First-principles data

O3-ScNaO<sub>2</sub> [R-3m]; GW (G₀W₀@PBEsol); calculated minimum direct energy gap: 6.863 eV
Cu2B2S3Se [Pc], +3% uniaxial strain along [100], other dimensions held; HSE06; calculated bandgap: 2.7 eV
InAl3N4 [Pm], +3% biaxial strain in the (001) plane; PBEsol; strain energy E<sub>s</sub>: 21.53 meV/atom; ⟨σ<sub>∥</sub>⟩ (tension positive): 9.755 GPa
Ba4CuAuBi2 [P4/mmm]; PBEsol; frequency of the lowest Γ-point optical mode (negative values denote imaginary frequencies): 30.97 cm^-1
InAu<sub>2</sub>Co [Pmmm]; PBEsol+DMFT; largest screened d-shell local moment in the paramagnetic phase: 0.699 μ_B; largest instantaneous d-shell magnetic moment: 1.540 μ_B; QP mass enhancement: 2.153
BaNa<sub>2</sub>SiSe<sub>4</sub> [I-42m]; LDA; calculated minimum direct energy gap: 2.136 eV
AuPt<sub>2</sub>Sr<sub>6</sub> [P-31m]; LDA (VWN); calculated bandgap: 0.0 eV
C<sub>13</sub>H<sub>10</sub>N<sub>4</sub>S<sub>5</sub> [C2], at 1 gigapascals; mBJ; calculated minimum direct energy gap: 0.700 eV
Pd<sub>2</sub>Cu<sub>6</sub>Ru [Immm]; PET-OMat-S (machine-learned potential); frequency of the lowest Γ-point optical mode (negative values denote imaginary frequencies): 39.60 cm^-1
VGaMn<sub>3</sub>Se<sub>8</sub> [R3m], (0001)-plane biaxial strain: -1%; r2SCAN (remark: doubtful); DOS within ~0.4 eV of E<sub>F</sub>: 0.267 states/eV per atom; spin polarization P close to the Fermi level: 49.92 %; maximum atom-resolved spin moment: 2.960 μ_B
Sc<sub>2</sub>LaMg<sub>3</sub> [P4/mmm]; SevenNet-l3i5 (machine-learned potential) (remark: doubtful: it relaxed to a cell whose proportions differ from the given one's by over 8%); frequency of the lowest Γ-point optical mode (negative values denote imaginary frequencies): 67.92 cm^-1
Pt2TaS6 [C2/m], on the lattice of Zr2TaS6; HSE06; calculated bandgap: 0.0 eV
CO<sub>2</sub> (carbon dioxide) [Fm-3m]; r2SCAN; DOS within ~0.2 eV of E<sub>F</sub>: 0.629 states/eV per atom; average Fermi velocity: 4.115 10⁵ m/s
Ti5Pt [Cmmm], +3% uniaxial strain along [010]; r2SCAN; mean atomic volume: 17 Å³/atom
La3C2 [R-3m], at 5 GPa; PBEsol; mean atomic volume: 22 Å³/atom
Sn<sub>3</sub>Ge<sub>12</sub>Pb [P3m1]; MACE-MPA-0 (machine-learned potential); ΔH<sub>f</sub>: 0.1 eV/atom